Q: What does DFT (r2SCAN) give for MoNbTa2CN3 (space group P3m1)?
A: The formation energy from the elements is -0.99 eV per atom.

Task: estimate the DFT-PBEsol result for ZnIn22SnO32 (space group P-42m).
Answer: formation energy from the elements -1.49 eV per atom

Task: estimate the r²SCAN+rVV10 result for Zn3AlBr3O8H8 (space group P-1).
Answer: formation energy from the elements -1.39 eV per atom

Q: What does DFT (r2SCAN) give for the beryllium telluride BeTe (space group R3m)?
A: The formation energy from the elements is -0.46 eV per atom.

Q: What does hybrid DFT (HSE06) give for PO2F (space group Pna21)?
A: The formation energy from the elements is -2.27 eV per atom.

Task: estimate the DFT (r2SCAN) result for orthorhombic perovskite CoCaO3.
Answer: formation energy from the elements -1.97 eV per atom

Task: estimate the r²SCANh result for ScGa7P8 (space group F-43m).
Answer: formation energy from the elements -0.58 eV per atom

Q: What does DFT (r2SCAN) give for MgNi3O7 (space group P-1)?
A: The formation energy from the elements is -1.16 eV per atom.

Task: estimate the rev-vdW-DF2 result for the yttrium bismuth telluride YBi2Te4 (space group R-3m).
Answer: formation energy from the elements -0.54 eV per atom

Q: What does DFT (r2SCAN) give for Sn4Sb2Te (space group R-3m)?
A: The formation energy from the elements is -0.05 eV per atom.

Task: estimate the hybrid DFT (HSE06) result for ZnMg4SeS4 (space group R3m).
Answer: formation energy from the elements -1.43 eV per atom

Q: What does DFT (r2SCAN) give for the tin iridium oxide Sn2IrO6 (space group P42/mnm)?
A: The formation energy from the elements is -1.50 eV per atom.